Simulation summary

| Formula | Space group | System | Theory | Workfunction [eV] |
|---|---|---|---|---|
| Hf6Si2P | P-62m | (10-10) surface, 6.2 Å film | DFT-r2SCAN | 3.99 |